Computed values

We ran HISS on the In(Hf) defect in HfO2 (Pca21, no. 29) (net magnetization 0 μB (q = -1), 1 μB (q = -2)) (remark: one charge is never the lowest (negative U); such values missed their lab check) and found that its vertical photoionization energy for electron emission from charge state -2 is 1.51 eV and its vertical luminescence energy for valence-band hole capture, initial defect charge -2 is 5.46 eV.